Calculated properties

DD-r2SCAN gives interstitial N in wurtzite AlN in P63mc (net spin 2 μB at charge +1 and 1 μB at charge 0) (remark: such values missed their lab check) a relaxation energy (charge +1, from the geometry of charge 0) of 1.40 eV, a Huang Rhys factor (charge +1, from the geometry of charge 0) of 28, an effective phonon energy (charge +1, along the +1/0 configuration coordinate) of 47 meV, a relaxation energy (charge 0, from the geometry of charge +1) of 1.26 eV, a Huang Rhys factor (charge 0, from the geometry of charge +1) of 21 and an effective phonon energy (charge 0, along the +1/0 configuration coordinate) of 54 meV.
r²SCAN predicts that a zinc-for-silicon substitution (ZnSi) in 4H-silicon carbide (Si h site, spin polarization 2 μB at q=0, 1 μB at q=-1, metastable at q=0 and q=-1) (remark: the spin is unsure; such values missed their lab check) has a relaxation energy (charge 0, from the geometry of charge -1) of 0.19 eV, a Huang Rhys factor (charge 0, from the geometry of charge -1) of 3.1, an effective phonon energy (charge 0, along the 0/-1 configuration coordinate) of 44 meV, a relaxation energy (charge -1, from the geometry of charge 0) of 0.21 eV, a Huang Rhys factor (charge -1, from the geometry of charge 0) of 3.1 and an effective phonon energy (charge -1, along the 0/-1 configuration coordinate) of 51 meV.
HSE gives a beryllium-for-gallium substitution (BeGa) in monoclinic gallium oxide (at the Ga site with 4 O neighbors (average distance 1.84 Å), spin moment 1 μB in the 0 charge state and 0 μB in the -1 charge state) (remark: such values missed their lab check) a relaxation energy (charge 0, from the geometry of charge -1) of 1.15 eV, a Huang Rhys factor (charge 0, from the geometry of charge -1) of 28, an effective phonon energy (charge 0, along the 0/-1 configuration coordinate) of 36 meV, a relaxation energy (charge -1, from the geometry of charge 0) of 1.59 eV, a Huang Rhys factor (charge -1, from the geometry of charge 0) of 34 and an effective phonon energy (charge -1, along the 0/-1 configuration coordinate) of 42 meV.
DD-r2SCAN predicts that P on N's site next to a vacancy of N in wurtzite GaN in P63mc (net spin 1 μB at charge 0 and 0 μB at charge -1) (remark: such values missed their lab check) has a relaxation energy (charge 0, from the geometry of charge -1) of 0.73 eV, a Huang Rhys factor (charge 0, from the geometry of charge -1) of 24, an effective phonon energy (charge 0, along the 0/-1 configuration coordinate) of 26 meV, a relaxation energy (charge -1, from the geometry of charge 0) of 0.73 eV, a Huang Rhys factor (charge -1, from the geometry of charge 0) of 22 and an effective phonon energy (charge -1, along the 0/-1 configuration coordinate) of 29 meV.